formula	space group	system	functional	remark	result
GeSc4SiTe2	P2/m	-	r2SCAN	-	density ρ 4.763 g/cm^3; average distance from each atom to its closest neighbor 2.796 Å; length of lattice vector a 6.939 Å; b 4.007 Å; unit-cell edge length c 7.106 Å; lattice parameter β (conventional cell) 109.0 degrees
S2Se2TiV	P-3m1	-	rVV10	-	density ρ 4.413 g/cm^3; average distance from each atom to its closest neighbor 2.484 Å; length of lattice vector a 3.426 Å; unit-cell edge length c 11.88 Å; mean bond length between the Ti site and its 6 nearest neighbours 2.443 Å
Ag2Cu2InMgSc2	P-4m2	-	r2SCAN	-	density ρ 6.746 g/cm^3; average distance from each atom to its closest neighbor 2.821 Å; mean bond length between the Mg site and its 8 nearest neighbours 2.811 Å
CaO4V2	Fd-3m	-	r2SCAN	-	density ρ 4.075 g/cm^3; average distance from each atom to its closest neighbor 2.061 Å; length of lattice vector a 8.756 Å; mean bond length between the V site and its 6 nearest neighbours 2.043 Å
Hg2Pb3Te5	R-3m	-	r2SCAN	-	density ρ 8.570 g/cm^3; average distance from each atom to its closest neighbor 3.156 Å; length of lattice vector a 4.517 Å; unit-cell edge length c 54.64 Å; mean bond length between the Hg site and its 6 nearest neighbours 3.102 Å
HfPtSe6V	P3m1	-	rev-vdW-DF2	-	density ρ 7.480 g/cm^3; average distance from each atom to its closest neighbor 2.573 Å; length of lattice vector a 3.663 Å; unit-cell edge length c 17.16 Å; mean bond length between the Hf site and its 6 nearest neighbours 2.661 Å
Br5Cs2Li2Na	P-1	-	PBEsol	-	density ρ 3.533 g/cm^3; average distance from each atom to its closest neighbor 2.773 Å; length of lattice vector a 8.407 Å; b 9.623 Å; unit-cell edge length c 9.714 Å
BaGeSi	P213	-	r2SCAN	-	density ρ 4.949 g/cm^3; average distance from each atom to its closest neighbor 2.800 Å; length of lattice vector a 6.836 Å; mean bond length between the Ge site and its 3 nearest neighbours 2.500 Å
Pt3Sn	Fm-3m	-	PBEsol	-	density ρ 17.95 g/cm^3; average distance from each atom to its closest neighbor 2.765 Å; length of lattice vector a 6.386 Å; mean bond length between the Pt site and its 8 nearest neighbours 2.765 Å
In5AlN4Sb2	P3m1	-	r2SCAN	-	density ρ 6.247 g/cm^3; average distance from each atom to its closest neighbor 2.204 Å; length of lattice vector a 3.353 Å; unit-cell edge length c 24.60 Å; mean bond length between the Sb site and its 4 nearest neighbours 3.232 Å
GePTe2Zr2	P-4m2	-	r2SCAN+D3(BJ)	-	density ρ 6.542 g/cm^3; average distance from each atom to its closest neighbor 2.786 Å; length of lattice vector a 3.712 Å; unit-cell edge length c 9.972 Å; mean bond length between the P site and its 8 nearest neighbours 2.694 Å
La3Zn4Si2	P-62m	-	r2SCAN	-	density ρ 6.130 g/cm^3; average distance from each atom to its closest neighbor 2.875 Å; length of lattice vector a 7.185 Å; unit-cell edge length c 4.449 Å; mean bond length between the La site and its 15 nearest neighbours 3.380 Å
Hf2Pd9Pt3Sc2	Cm	-	r2SCAN	-	density ρ 13.08 g/cm^3; average distance from each atom to its closest neighbor 2.796 Å; length of lattice vector a 7.955 Å; b 7.956 Å; unit-cell edge length c 8.916 Å; lattice parameter β (conventional cell) 116.4 degrees
Ba2CaO9Ru3	R-3m	-	r2SCAN	-	density ρ 6.370 g/cm^3; average distance from each atom to its closest neighbor 2.147 Å; length of lattice vector a 5.659 Å; unit-cell edge length c 21.49 Å; mean bond length between the Ca site and its 12 nearest neighbours 2.845 Å
OF2	Fm-3m	-	r2SCAN+D3(BJ)	doubtful	density ρ 3.105 g/cm^3
Hg2SSe2Zn	Cmc2_1	-	PBEsol	-	density ρ 7.171 g/cm^3; average distance from each atom to its closest neighbor 2.444 Å; length of lattice vector a 12.49 Å; b 7.193 Å; unit-cell edge length c 6.767 Å; mean bond length between the Zn site and its 4 nearest neighbours 2.390 Å
Nb8Ru3Cu5	P4mm	-	r2SCAN	-	density ρ 9.200 g/cm^3; average distance from each atom to its closest neighbor 2.643 Å; length of lattice vector a 4.557 Å; unit-cell edge length c 11.86 Å; mean bond length between the Nb site and its 14 nearest neighbours 2.932 Å
Cu4HgSn	C2/m	-	r2SCAN	-	density ρ 10.59 g/cm^3; average distance from each atom to its closest neighbor 2.600 Å; length of lattice vector a 9.246 Å; b 3.226 Å; unit-cell edge length c 6.436 Å; lattice parameter β (conventional cell) 110.4 degrees
Ge3Nb4	I4/mmm	-	r2SCAN	-	density ρ 8.283 g/cm^3; average distance from each atom to its closest neighbor 2.761 Å; length of lattice vector a 3.464 Å; unit-cell edge length c 19.70 Å; avg. 1NN shell distance (Ge site) 2.957 Å
FeLa2NiRu2	C2/m	-	r2SCAN	-	density ρ 9.112 g/cm^3; average distance from each atom to its closest neighbor 2.688 Å; length of lattice vector a 8.867 Å; b 5.549 Å; unit-cell edge length c 5.052 Å; lattice parameter β (conventional cell) 119.3 degrees
MgNa2S3SeZr	C2/m	C2/m ordering, 44% unlike pairs	HSE06	-	density ρ 3.352 g/cm^3; average distance from each atom to its closest neighbor 2.653 Å; length of lattice vector a 13.12 Å; b 7.626 Å; unit-cell edge length c 7.978 Å; lattice parameter β (conventional cell) 123.3 degrees
N2SiTi4Zr	P-6m2	-	r2SCAN	-	density ρ 5.158 g/cm^3; average distance from each atom to its closest neighbor 2.271 Å; length of lattice vector a 3.007 Å; unit-cell edge length c 13.93 Å; mean bond length between the Zr site and its 12 nearest neighbours 3.084 Å
Hf3MgN	Pm-3m	-	r2SCAN	-	density ρ 10.87 g/cm^3; average distance from each atom to its closest neighbor 2.405 Å; length of lattice vector a 4.442 Å; mean bond length between the Hf site and its 2 nearest neighbours 2.221 Å
RuMoS4Cl	P4/nmm	-	rVV10	-	density ρ 3.593 g/cm^3; average distance from each atom to its closest neighbor 2.270 Å; length of lattice vector a 8.056 Å; unit-cell edge length c 5.137 Å; mean bond length between the Ru site and its 5 nearest neighbours 2.360 Å
ScSeF	P63mc	-	PBEsol	-	density ρ 4.588 g/cm^3; average distance from each atom to its closest neighbor 2.357 Å; length of lattice vector a 3.698 Å; unit-cell edge length c 8.734 Å; mean bond length between the Sc site and its 3 nearest neighbours 2.205 Å
NiZr3	Pm-3n	-	PBEsol	-	density ρ 7.353 g/cm^3; average distance from each atom to its closest neighbor 2.736 Å; length of lattice vector a 5.315 Å; mean bond length between the Zr site and its 14 nearest neighbours 3.088 Å
Ag2AsCuTe4	I-4	-	r2SCAN	-	density ρ 6.040 g/cm^3; average distance from each atom to its closest neighbor 2.614 Å; length of lattice vector a 6.323 Å; unit-cell edge length c 11.89 Å; mean bond length between the As site and its 4 nearest neighbours 2.659 Å
Li4RhO4	I4/m	-	r2SCAN	-	density ρ 3.469 g/cm^3; average distance from each atom to its closest neighbor 1.915 Å; length of lattice vector a 7.280 Å; unit-cell edge length c 3.516 Å; mean bond length between the Rh site and its 4 nearest neighbours 1.907 Å
F2Li2SSr2Te	P4mm	-	r2SCAN+rVV10	-	density ρ 4.110 g/cm^3; average distance from each atom to its closest neighbor 2.514 Å; length of lattice vector a 4.135 Å; mean bond length between the Sr site and its 4 nearest neighbours 2.480 Å
CsIBr	C2/m	C2/m order with 100% unlike pairs	HSE06	-	density ρ 3.546 g/cm^3; average distance from each atom to its closest neighbor 3.227 Å; length of lattice vector a 20.28 Å; b 7.025 Å; unit-cell edge length c 10.19 Å; lattice parameter β (conventional cell) 118.8 degrees
L10 MnPt	-	-	PBEsol	-	density ρ 14.94 g/cm^3; average distance from each atom to its closest neighbor 2.679 Å
ReMoPSb3	Cm	-	PBEsol	-	density ρ 9.897 g/cm^3; average distance from each atom to its closest neighbor 2.599 Å; length of lattice vector a 9.506 Å; b 3.517 Å; unit-cell edge length c 7.936 Å; lattice parameter β (conventional cell) 120.9 degrees